Calculated properties

Crystal & Symmetry & System & Theory & Remark & Result \\
\hline
MgZn3Se2Te2 & P3m1 & +1.6% biaxial strain in the (0001) plane & AM05 & - & orientationally averaged effective hole mass (harmonic average) 0.338 m₀; elastic strain energy 3.859 meV/atom; avg. in-plane stress (+ = tension) 1.382 GPa \\
ordered Ge0.2Si0.8C & I-4, No. 82 & - & DFT (PBEsol) & - & orientationally averaged effective hole mass (harmonic average) 0.468 m₀; Hill shear modulus 179.4 GPa; VRH Young's modulus 420.7 GPa; elastic constant C11 416.6 GPa; elastic constant C12 92.81 GPa \\
aluminium trichloride & C2/m, No. 12 & - & PBE+D3(BJ) & - & orientationally averaged effective hole mass (harmonic average) 1.596 m₀ \\
Al3B5N8 & Cm & - & optB88-vdW & doubtful & orientationally averaged effective hole mass (harmonic average) 0.742 m₀ \\
A-type lanthanum sesquioxide & - & - & DFT (PBE) & doubtful & orientationally averaged effective hole mass (harmonic average) 2.105 m₀ \\
GeBiSbS4 & R3m & - & DFT-LDA & doubtful: the gap is so narrow that the bands may be inverted & orientationally averaged effective hole mass (harmonic average) 0.243 m₀ \\
ordered W0.5Mo0.5S1.5Se0.5 & P3m1, No. 156 & +1.5% axial strain in the [1-100] direction & PBE+D3(BJ) & - & orientationally averaged effective hole mass (harmonic average) 0.775 m₀; elastic strain energy 2.592 meV/atom; applied uniaxial stress (σ > 0 for tension) 3.155 GPa \\
Zn2Ge2AsP3 & C2 & at 4.5 GPa & r2SCAN meta-GGA & - & orientationally averaged effective hole mass (harmonic average) 0.218 m₀ \\
Pb2SnSe4 & Ama2, No. 40 & - & DFT (PBE) & - & orientationally averaged effective hole mass (harmonic average) 1.244 m₀ \\
BiFe2AlO6 & R3, No. 146 & (0001) plane strained biaxially by -1.6% & SCAN & - & orientationally averaged effective hole mass (harmonic average) 1.430 m₀; maximum local spin moment 3.971 Bohr magnetons \\
GaAl2B3N6 & P3m1, No. 156 & +3% [11-20]/[1-100] shear strain & DFT (PBEsol) & - & orientationally averaged effective hole mass (harmonic average) 0.711 m₀; elastic strain energy 2.983 meV/atom; σ_shear 3.765 GPa \\
ordered Ba0.5Sr0.5HfO3 & Amm2, No. 38 & - & PW91 & doubtful & orientationally averaged effective hole mass (harmonic average) 1.207 m₀ \\
ordered LiTa0.5Nb0.5O3 & Fm-3m, No. 225 & - & DFT (PBEsol) & doubtful & orientationally averaged effective hole mass (harmonic average) 1.619 m₀ \\
anhydrous magnesium sulfate & Cmcm, No. 63 & (001) plane strained biaxially by -1% & DFT (PBEsol) & doubtful & orientationally averaged effective hole mass (harmonic average) 2.034 m₀ \\
Cs2SiSe3 & C2/m, No. 12 & - & PBEsol+D3(BJ) & doubtful: the differences between the cells may be largely numerical noise or rounding & orientationally averaged effective hole mass (harmonic average) 1.425 m₀ \\
ordered AlP0.375As0.625 & Pm, No. 6 & ε = -3.6% along [001], all other strain components zero & DFT-LDA & - & orientationally averaged effective hole mass (harmonic average) 0.283 m₀; elastic strain energy 13.99 meV/atom; applied uniaxial stress (σ > 0 for tension) -5.907 GPa \\
ScB6N7 & Fmm2, No. 42 & - & PBE+D3(BJ) & - & orientationally averaged effective hole mass (harmonic average) 1.077 m₀ \\
ordered PbMo0.5W0.5O4 & I-4, No. 82 & -2% axial strain in the [110] direction & DFT (PBE) & doubtful & orientationally averaged effective hole mass (harmonic average) 1.451 m₀ \\
ordered InSe0.75S0.25 & P3m1, No. 156 & - & PBE+D3(BJ) & - & orientationally averaged effective hole mass (harmonic average) 0.152 m₀ \\
MgGe3Zn2O6 & P3m1, No. 156 & - & DFT (PBEsol) & doubtful & orientationally averaged effective hole mass (harmonic average) 0.964 m₀ \\
HfSSe & C2/m & +3.6% shear strain between [010] and [100] & rev-vdW-DF2 & - & orientationally averaged effective hole mass (harmonic average) 0.281 m₀; elastic strain energy 1.606 meV/atom; σ_shear 0.595 GPa \\
InScN2 & P3m1 & - & r2SCAN meta-GGA & - & orientationally averaged effective hole mass (harmonic average) 0.580 m₀ \\
LiBiO2 & P4mm, No. 99 & - & DFT (PBE) & - & orientationally averaged effective hole mass (harmonic average) 0.833 m₀ \\
ordered Sc0.5Al0.5N & P3m1, No. 156 & - & WC & doubtful & orientationally averaged effective hole mass (harmonic average) 4.712 m₀ \\